When the (001) Ta7W5 surface [P4/mmm] is calculated with r²SCAN, the γ_surf is 2.9 J m-2.